Calculated properties

We ran r2SCAN meta-GGA on Ti3PdN in Pm-3m and found that its Vzz(Ti) is -8.02 ×10²¹ V/m², its asymmetry parameter η of the Ti EFG tensor is 0.00, its magnitude of the Ti quadrupole coupling constant is 47.9 MHz, its highest-frequency Ti NQR line is 10.3 MHz, its Vzz(Pd) is 0.00 ×10²¹ V/m² and its Vzz(N) is 0.00 ×10²¹ V/m².
We ran r2SCAN+U on Ba3Mn2PuO9 in P-3m1 and found that its Vzz(Mn) is 0.39 ×10²¹ V/m², its asymmetry parameter η of the Mn EFG tensor is 0.00, its magnitude of the Mn quadrupole coupling constant is 3.09 MHz and its highest-frequency Mn NQR line is 0.928 MHz.